Compound; Space group; System; Method; Remark; Defect formation energy [eV]
Cu3AsS4; P-43m, no. 215; neutral Cl at an interstitial site (Cl_i), 32-atom supercell, referenced to the pure elements; r2SCAN; -; 1.34
Bi6LaCa; P4/mmm, no. 123; neutral Bi-site vacancy (V_Bi) (next to 8 Bi, 2 Ca and 2 La), 32-atom supercell, referenced to the pure elements; LDA; doubtful: it includes the strain energy of another functional's geometry; 0.76
Cs2PSe5; P-1; neutral Se vacancy (site 5 of 5), 32-atom cell, from the pure elements; PBEsol; -; 0.30
TiHfGe2O8; Imm2, no. 44; neutral Ti antisite on the Ge site (Ti_Ge) (site 2 of 2), 24-atom supercell, referenced to the pure elements; HSE06; -; -4.85
PdScSi; P31m, no. 157; neutral native Sc interstitial (Sc_i), 27-atom supercell, referenced to the pure elements; PET-OMat-S (machine-learned potential); -; 3.41
Pd6Sb2P; P31m, no. 157; neutral Pd-site vacancy (V_Pd) (11-fold site), 27-atom supercell, referenced to the pure elements; LDA; doubtful: it includes the strain energy of another functional's geometry; 0.55
AuSnSb; P3m1; neutral Sn-on-Au antisite, 27-atom cell, from the pure elements; PET-MAD-S 1.6 (machine-learned potential); -; 0.48
Pt5ScP; P4/mmm, no. 123; neutral Pt-site vacancy (V_Pt) (12-fold site), 28-atom supercell, referenced to the pure elements; HSE06; doubtful: it includes the strain energy of another functional's geometry; 2.05
In2Al2AsSb3; P3m1; neutral As-on-Sb antisite (site 1 of 3), 32-atom cell, from the pure elements; HSE06; doubtful: it includes the strain energy of another functional's geometry; -0.25
SnAlPt5; P4/mmm, no. 123; neutral Pt-site vacancy (V_Pt) (11-fold site), 28-atom supercell, referenced to the pure elements; vdW-DF-cx; doubtful: it includes the strain energy of another functional's geometry; 1.50
NbTi4CN4; I4/mmm, no. 139; neutral Ti antisite on the Nb site (Ti_Nb), 50-atom supercell, referenced to the pure elements; PBEsol; -; -1.17
PdLi2TeO6; R3, no. 146; neutral O-site vacancy (V_O) (site 1 of 2), 40-atom supercell, referenced to the pure elements; HSE06; doubtful: it includes the strain energy of another functional's geometry; 2.33
BiAg4Ba2As3; P-4m2, no. 115; neutral native Ag interstitial (Ag_i), 30-atom supercell, referenced to the pure elements; PET-OMat-S (machine-learned potential); -; 1.27
TaNbMo2; Pmmm; neutral Ta-on-Mo antisite (next to 4 Mo and 4 Ta), 32-atom cell, from the pure elements; PBEsol; -; 0.09
AlCoFe7Nb3; P3m1, no. 156; neutral Al antisite on the Fe site (Al_Fe) (next to 6 Fe), 36-atom supercell, referenced to the pure elements; PET-OMat-S (machine-learned potential); not the ground state; -0.79
AlAu2Pd5; I4/mmm, no. 139; neutral Al-site vacancy (V_Al), 32-atom supercell, referenced to the pure elements; PET-OMat-S (machine-learned potential); -; 3.83
In2AgNi3; P-6m2, no. 187; neutral Ag antisite on the Ni site (Ag_Ni), 36-atom supercell, referenced to the pure elements; HSE06; doubtful: it includes the strain energy of another functional's geometry; 0.43
GeSi3C; R-3m; neutral C-on-Ge antisite, 40-atom cell, from the pure elements; LDA; doubtful: it includes the strain energy of another functional's geometry; 4.43
VMo3S6Se2; P3m1, no. 156; neutral Mo-site vacancy (v_Mo) (site 2 of 3), 36-atom supercell, referenced to the pure elements; MACE-MPA-0 (machine-learned potential); doubtful: it includes the strain energy of another functional's geometry; 4.55
VSr3N3; Cmcm, no. 63; neutral N-site vacancy (v_N) (site 1 of 2), 28-atom supercell, referenced to the pure elements; SevenNet-0 (machine-learned potential); -; 3.68
NaRb5O2Te; P4/mmm, no. 123; neutral O-site vacancy (V_O), 36-atom supercell, referenced to the pure elements; PBEsol; -; 2.78
Al3GaN4; I-42m, no. 121; neutral Al antisite on the Ga site (Al_Ga), 40-atom supercell, referenced to the pure elements; r2SCAN; -; -1.90
TaK7As4; Pmn2_1, no. 31; neutral As-site vacancy (V_As) (6-fold site), 24-atom supercell, referenced to the pure elements; revTPSS; doubtful: it includes the strain energy of another functional's geometry; 3.33
Cd3PbSSe3; Pmm2, no. 25; neutral Se antisite on the Pb site (Se_Pb), 32-atom supercell, referenced to the pure elements; LDA; doubtful: it includes the strain energy of another functional's geometry; 1.41
GaPd2Mg; P4/mmm, no. 123; neutral Mg antisite on the Pd site (Mg_Pd), 32-atom supercell, referenced to the pure elements; vdW-DF-C09; doubtful: it includes the strain energy of another functional's geometry; 1.26
Al2Ga2PAs3; Fmm2, no. 42; neutral native As interstitial (As_i), 40-atom supercell, referenced to the pure elements; r2SCAN+rVV10; -; 3.97
Zn9Mg2Ca; C2/m, no. 12; neutral Mg-site vacancy (V_Mg), 36-atom supercell, referenced to the pure elements; LDA; doubtful: it includes the strain energy of another functional's geometry; 1.40
GaPd4Ba2Sb3; P-4m2, no. 115; neutral Ga antisite on the Pd site (Ga_Pd) (site 2 of 3), 30-atom supercell, referenced to the pure elements; HSE06; doubtful: it includes the strain energy of another functional's geometry; 0.59
A15 Mo3Ge; -; neutral C at an interstitial site (C_i), Ge-rich environment, 32 atoms per supercell; SCAN; doubtful: it includes the strain energy of another functional's geometry; 4.44
SnGaBa2P; P-1, no. 2; neutral Ba-site vacancy (V_Ba) (3-fold site), 30-atom supercell, referenced to the pure elements; PBEsol; -; 4.27
SnGe11; Pm; neutral Ge vacancy (site 9 of 11), 24-atom cell, Sn-rich; HSE06; doubtful: it includes the strain energy of another functional's geometry; 2.37
Al2Ag2Ba; I4/mmm, no. 139; neutral Ag-site vacancy (V_Ag), 25-atom supercell, referenced to the pure elements; r2SCAN; -; 0.89